{"formula": "bare (0001) β-Si3N4", "case": "N atom (in C2H8NSi; bonded to 2 C and Si, and to Si of the surface) of reacted SiH3(NMe2) (split into C2H8NSi (on N and Si) and H (on Si)), areal coverage of 0.67 per square nanometer", "xc": "PBEsol ΔSCF on r²SCAN+rVV10 geometries", "remark": "its lab check passed, but had no case like this; the surface is metastable, as it has a lower form; other products may be lower", "N 1s core ionization energy (relative to the vacuum level of the surface with no adsorbate, calibrated using one experimental peak) [eV]": 406.30, "XPS chemical shift of N 1s from the substrate component [eV]": 3.49}
{"formula": "HF-modified (4.1 nm⁻²) reconstructed a-SiO2 surface with OH", "case": "recoil ejection of H2O from the surface, 1.048 eV recoil of H2O as a whole along the outward surface normal, no covalent bonds to the surface, H outermost, 1.45 nm² cell, 0 K, single trajectory", "xc": "r²SCAN molecular dynamics", "remark": "may be off, as the trajectory didn't conserve energy well; a learned potential made the glass", "mag. moment on the H2O (atomic spheres, 143.8 fs) [μB]": 0.00}